DFT results

Task: estimate the DFT-PBEsol result for Ge5Sn3C6 [Cm].
Answer: softest optical mode frequency at q = 0 (negative if unstable) 34.77 cm⁻¹